Simulation summary

The Si_Mo + C_i defect complex in Mo [Im-3m, no. 229] (108-site supercell) was studied in RPBE on rescaled r²SCAN geometries (remark: not checked against measurements; the interaction reaches far, so further shells and periodic images may matter; only an order of magnitude, with no vibrational entropy), where its equilibrium log₁₀[c_pair/(c1 c2)] in dilute solution at 100 °C (c1 and c2 for unpaired atoms, all concentrations per host atom) equals 8.1 and its equilibrium log₁₀[c_pair/(c1 c2)] in dilute solution at 400 °C (c1 and c2 for unpaired atoms, all concentrations per host atom) equals 4.6. Within r²SCAN+rVV10, a rearranged form of fluorinated α-Al2O3(1-102), with terminal F and bridging F, after adsorbing 6.6 HF per nm² (1.22 nm² cell) (remark: a rebuilt layer, which a real surface needn't reach) is found to have an average Bader charge before modification on lifted surface O bonded to 2 added H of -1.71 e, a mean Bader charge after the modification, lifted surface O bonded to 2 H of the added atoms of -1.34 e, an average pre-modification O–Al bond distance over the unbroken backbonds of lifted surface O coordinated to 2 added H of 1.798 Å and a ⟨d(O–Al)⟩ after modification (unbroken back bonds, lifted surface O bound to 2 added H) of 1.868 Å. A Zn atom (bonded to 3 O; to 4 O without the defect; 1.85 Å from the defect) at an O vacancy (charge +2; the missing O was bonded to 3 Zn; nearest metals Zn at 1.8 Å, Zn at 1.9 Å, Ga at 3.0 Å, Ga at 3.1 Å and Ga at 3.2 Å) in amorphous gallium-zinc oxide (1:2 Ga:Zn) was studied in LAK on r²SCAN geometries (remark: such values missed their lab check; a learned potential made the glass; includes a lasting rearrangement of the glass), where its C_Q(⁶⁷Zn) equals 47.4 MHz. Within DFT-r2SCAN, a P_Si-Va_Si pair in α-quartz SiO2 [P3_221, no. 154] (net spin 2 μB at charge +1 and 1 μB at charge 0) (remark: one vibration describes it poorly; from an extrapolated curve; such barriers missed their lab check, and real ones can be far lower) is found to have a classical h⁺ capture barrier (CCD curve crossing, q_initial = 0) of 0.03 eV. Within PBEsol (partly with r²SCAN force constants) + T-matrix and Boltzmann transport, the point defect K_Si in 4H-SiC (4H polytype, quasi-cubic (k) Si site, charge +1, 2 unpaired electrons, no free-carrier scattering, averaged over directions) (remark: the same calculation in r2SCAN missed its lab check on dopants that give free carriers; the defect's scattering is probably a little low; leaves out scattering by the defect's spin or reorientation; from a small supercell, whose images affect the defect strongly) is found to have a defect concentration for a 10% reduction in lattice thermal conductivity at 300 K of 1.1e+18 cm^-3 and a defect concentration for a 50% reduction in lattice thermal conductivity at 300 K of 2.4e+19 cm^-3. an NbOI2-type monolayer of NbOI2 (at +2% strain along the halogen-bridged axis with the other axis held, in a form with no polar shift, on the polar form's lattice) was studied in r²SCAN+rVV10 (remark: not checked against measurements), where its E − E_polar equals 19.52 meV per 8-atom cell. Within r²SCAN-D4//ωB97X-D3(BJ), WCl6 + PH3 → W(PH2)Cl5 + HCl (gas-phase protonolysis) (remark: the same calculation in ωB97M-V missed its lab check on activation energies) is found to have an activation enthalpy at 298 K relative to the separated reactants on the singlet surface of 131.1 kJ/mol. Within DFT-HSE06, a Ge_Si-Hf_Si pair in β-Si3N4 (net spin 1 μB at charge -1 and 0 μB at charge -2, in a metastable form at charge -1) (remark: it has rearranged away from the named sites; one charge is never the lowest (negative U); such values missed their lab check) is found to have a reorganisation energy λ for q = -1, starting at the q = -2 equilibrium geometry of 1.44 eV and a reorganisation energy λ for q = -2, starting at the q = -1 equilibrium geometry of 1.36 eV. Within ωB97X-D3(BJ), the product complex of the gas-phase ligand exchange MoI4 + Zn(C2H5)2 → Mo(C2H5)I3 + Zn(C2H5)I (triplet) is found to have an I–Zn Mayer bond order (shorter extra bond linking the reactants) of 0.35, a length of the longer additional bond between the reactants (I-Zn) of 2.80 Å, a Mayer bond order of the longer additional I-Zn bond between the two reactants of 0.30, a Hirshfeld fragment charge (first reactant) of -0.11 e and a summed atomic spin populations Σρ_spin of the reactant 1 fragment of 1.97. the reaction Al(CH3CH(CH2)CH3)(hfac)* → Al(CH3CH(CH2)CH3)* + hfac* on Al/Cu-terminated θ-CuAl2(101) (hfac: hexafluoroacetylacetonate) was studied in optB88-vdW//rev-vdW-DF2 (remark: this method puts whole depositions too far uphill; the surface itself rearranges), where its ΔE of reaction with adsorbates at infinite separation equals 1.08 eV. Within r²SCAN on HSE06 geometries, the point defect Ag_Hf in ordered Hf0.5Zr0.5O2 [Pc, no. 7] (polar orthorhombic phase, Hf and Zr in alternate (001) planes, charge +1, spin 1, about C1 symmetry, nucleus: O with 2 Zr at 2.10 to 2.11 Å, 1 O at 2.19 Å and 1 Hf at 2.67 Å, 4.67 Å from the atom with the most spin) (remark: a lower, rearranged state exists) is found to have a ¹⁷O quadrupole coupling constant of -8.98 MHz and a spin density integrated over the atom's Voronoi cell of 0.534 electrons. Within r²SCAN ΔSCF on r²SCAN+rVV10 geometries, an O atom (in CHO2; bonded to C, and to 2 Y of the surface) of reacted HCOOH (split into CHO2 (on Y) and H (on O)) on (111) facet of Y2O3 in the bixbyite structure, hydroxylated to 3.1 bridging OH per nm² (coverage 0.52 per nm²) (remark: its lab check passed, but had no case like this; other products may be lower) is found to have an O 1s binding energy (referenced to the vacuum level of the adsorbate-free surface, calibrated to one measured line) of 536.11 eV, an O 1s binding energy shift relative to the substrate peak of 3.22 eV, an O 1s BE shift from the substrate line (initial-state part only) of 1.91 eV and a ΔBE_final(O 1s) vs. substrate peak of 1.31 eV.